Q: What does LDA give for MnGa2PO8 (space group Cmmm)?
A: The magnetic moment is 0.19 μ_B/atom.

Task: estimate the rMS-RPBEl result for BaYMn4P4 (space group #123).
Answer: magnetic moment 0.73 μ_B/atom

Q: What does r2SCAN give for Fe2ZnSn4 (space group #166) (remark: not the ground state)?
A: The magnetic moment is 0.62 μ_B/atom.

Q: What does v2-sregTM give for RePd5Si (space group P4/mmm)?
A: The magnetic moment is 0.40 μ_B/atom.

Q: What does r²SCAN+D3(BJ) give for WV3S4Te4 (space group #187)?
A: The magnetic moment is 0.27 μ_B/atom.

Task: estimate the PBEsol result for Hf3VFe4 (space group P4/mmm).
Answer: magnetic moment 0.12 μ_B/atom

Q: What does AM05 give for Ti3Cr3CN5 (space group P3m1)?
A: The magnetic moment is 0.54 μ_B/atom.

Task: estimate the PBEsol+SOC result for IrMn2Al3 (space group #123).
Answer: magnetic moment 0.58 μ_B/atom

Task: estimate the HSE03 result for TiVO4 (space group #26) (+1.5% biaxial strain in the (001) plane, other dimensions held).
Answer: magnetic moment 0.17 μ_B/atom

Task: estimate the PBEsol result for Ag2MnGeS4 (space group #82) (spins 120° spiral).
Answer: magnetic moment 0.00 μ_B/atom

Task: estimate the r2SCAN result for TiOsFeAl (space group #216) (+2.4% biaxial strain in the (001) plane).
Answer: magnetic moment 0.25 μ_B/atom

Q: What does SCAN0 give for GdSiO (space group #166)?
A: The magnetic moment is 2.33 μ_B/atom.

Task: estimate the PBEsol+SOC result for CoPt7 (space group Fm-3m) (spins alternating (001) planes) (remark: doubtful).
Answer: magnetic moment 0.00 μ_B/atom

Task: estimate the r2SCAN result for HoFe3Au2 (space group #191) (on the lattice of HoFe3Cu2).
Answer: magnetic moment 1.95 μ_B/atom

Q: What does PBEsol give for Fe2Ni7 (space group #162)?
A: The magnetic moment is 1.06 μ_B/atom.

Task: estimate the PBEsol result for Co4Ga3Sn (space group #166).
Answer: magnetic moment 0.21 μ_B/atom